formula  space group  theory  ρ [g/cm^3]  signed distance to the hull of all other phases (positive above) [meV atom⁻¹]
monoclinic FrDy$_{2}$AlO$_{5}$  No. 14  r2SCAN  6.91  63